the niobium tungsten titanium oxide Nb₂WTiO₈ (#6) was studied in DFT-LDA, where its electronic density of states near the Fermi level (within about 0.4 eV) equals 0.462 states/eV per atom. the titanium copper zinc silicide Ti₂CuZnSi₄ (#115) (+2.4% biaxial strain in the (110) plane) was studied in PET-OMAD-S (machine-learned potential), where its strain energy equals 12.36 meV/atom and its avg. in-plane stress (+ = tension) equals 5.780 GPa. Within GGA-PBE, SnHgSTe (#123) is found to have a calculated band gap of 0.00 eV. Within LAK, SrPSe₃ (#14) is found to have a calculated band gap of 2.74 eV. Within rSCAN, the barium lead titanium oxide BaPbTi₂O₆ (#123) (on the lattice of SrPbTi2O6) is found to have a calculated band gap of 2.21 eV. Within MACE-MPA-0 (machine-learned potential), MnCoPd2 (Pmmm) is found to have a cell volume per atom of 14.3 Å3/atom. Within vdW-DF-C09, NiPt intermetallic (#187) (+2.4% uniaxial strain along [0001]) is found to have a cell volume per atom of 13.3 Å3/atom. Within PBE+D3(BJ), Ga₆Al₂Te₃Se₃S₂ (#6) (at 3 GPa) is found to have an average electron effective mass of 0.51 mₑ. A sheet of manganese bismuth telluride MnBi₂Te₄ was studied in vdW-DF, where its net magnetization equals 0.71 μB per atom. RuRhAl₂ intermetallic (#225) (on the lattice of RuCoAl2) was studied in GGA-PBE, where its lowest zone-center optical phonon frequency (negative if imaginary) equals 236.7 cm⁻¹. the magnesium cadmium zinc sulfide MgCd₄ZnS₆ (#156) was studied in PET-MAD-S 1.6 (machine-learned potential), where its lowest zone-center optical phonon frequency (negative if imaginary) equals 26.89 cm⁻¹. Within WC, YSc2In2N5 (R3m) (+1.5% biaxial strain in the (0001) plane) is found to have a harmonic mean of the directional hole effective masses of 0.574 mₑ.